Calculated properties

According to PET-MAD-S 1.6 (machine-learned potential), Ge$_5$SnSiC in Cm has a volume per atom of 20.5 Å³/atom.